DFT results

Compound  Space group  Case  Functional  Remark  top zone-centre optical mode [cm⁻¹]
MgZn4Se3Te2  R3m, rhombohedral  (0001) biaxial strain, ε = -2%  r2SCAN  without LO-TO splitting  324
CaIn3  Pm-3m, cubic  -  PBEsol  without LO-TO splitting  184
NbVAu8  Cmmm, orthorhombic  -  r2SCAN  without LO-TO splitting  227
CaCo3ZnAl  P2/m  -  r2SCAN  without LO-TO splitting  361
Sr2AuIn3  Cm, monoclinic  -  PET-OMat-S (machine-learned potential)  without LO-TO splitting  142
In2Al3GaAs4P2  Cm, monoclinic  under an applied pressure of 4 GPa  PBEsol  without LO-TO splitting  414
AgCaAsO4  I-4  -  MACE-MPA-0 (machine-learned potential)  without LO-TO splitting  782
CsRb2TlCl6  R3  -  HSE06  without LO-TO splitting  249